Compound; Space group; Functional; Result
MoCr7Ho8O32; I222, orthorhombic; r²SCAN+U; ΔEf -2.8 eV per atom
Th3AsN3; R-3, rhombohedral; DFT-r2SCAN; "ρ 8.86 g/cm^3; decomposition energy (negative if stable) 3 meV/atom; cohesion energy 6.83 eV per atom"